Compound; Symmetry; System; Theory; Remark; Result
MoReS4; P-6m2; using the MoReSe4 cell parameters; DFT-PBEsol; -; magnetization M 0.1 μ_B/atom
EuSrSeTe; R3m; -1.5% axial strain in the [0001] direction; DFT-PBE; -; "lattice parameter along the a axis 4.548 Å; cell parameter along the c axis 22.00 Å; mass density 5.641 g/cm3; nearest-neighbor distance averaged over all atoms 3.156 Å; shortest Sr–X distance (X in the first shell) 3.165 Å; longest Sr–neighbour distance in the first coordination sphere 3.300 Å"
VNbSe4; P-6m2; using the VNbS4 cell parameters; PBE+D3(BJ); -; magnetization M 0.1 μ_B/atom
RuFe3C4; R3; (11-20) biaxial strain, ε = -2.25%; DFT-PBE; doubtful: the k-points may have missed a band edge, or a crossing of bands; calculated VBM–CBM gap 0.2 eV